Within r²SCAN+rVV10, a free-standing (110) film of 6 cation layers cut from tetragonal (P42/nmc) HfO2 (indexed on a 3.6 × 3.6 × 5.2 Å cell, with 1 × (O replaced by 2 Cl) on each face per 26 Å² cell) (remark: not checked against measurements; the film left that phase as it relaxed, and what it became depends on the search) is found to have an effective coordination number in cation layer 1 from the surface, averaged over both faces of 5.4, an effective coordination number in cation layer 2 from the surface, averaged over both faces of 6.5 and an effective coordination number in cation layer 3 from the surface, averaged over both faces of 6.7.